Calculated properties

Within rev-vdW-DF2, the surface reaction Ru(acac)2(CO)2* -> Ru(acac)(CO)2* + acac* on the (0001) surface of Ru precovered with 15.7 Zn per nm² (1.59 nm² cell, acac: acetylacetonate) (remark: DFT didn't follow the whole path) is found to have a ruthenium-oxygen distance in the activated complex (bond being broken) of 2.12 Å, an absolute value of the transition-state imaginary frequency, frozen slab of 49 cm^-1, a Q_ads^TS (Bader, net) of -0.33 e and a ZPE difference between transition state and initial state of -0.07 eV.